wurtzite gallium mononitride (space group P63mc), Zn_Ga–F_i center, charge -1, spin 1/2, about Cs symmetry, nucleus: Ga with 4 N at 1.94 to 1.95 Å, 4.14 Å from the atom with the most spin, mean of 2 alike by hybrid DFT (HSE06) (remark: the isotropic part lacks core polarization) → smallest-magnitude principal value of the ⁶⁹Ga hyperfine tensor -0.29 MHz, ⁶⁹Ga A-tensor eigenvalue of intermediate magnitude -4.76 MHz, ⁶⁹Ga A-tensor eigenvalue of largest magnitude -5.17 MHz
β-gallia, Mg_Ga–Sn_Ga center, charge +1, spin 1/2, on the Ga site with 6 O at a mean 2.00 Å and the Ga site with 6 O at a mean 2.00 Å, about C1 symmetry, nucleus: Ga with 6 O at 1.93 to 2.09 Å, 2.09 Å from the atom with the most spin by hybrid DFT (HSE06) (remark: the isotropic part lacks core polarization) → smallest-magnitude principal value of the ⁶⁹Ga hyperfine tensor -40.6 MHz, ⁶⁹Ga A-tensor eigenvalue of intermediate magnitude -41.2 MHz, ⁶⁹Ga A-tensor eigenvalue of largest magnitude -41.9 MHz